Computed values

Compound & Symmetry & System & Functional & Cleavage energy [J/m²] \\
\hline
BiSbSe₂Te & P2/m & ultrathin sheet, 1 ML & PET-OMat-S+D3(BJ) (machine-learned potential) & 0.36 \\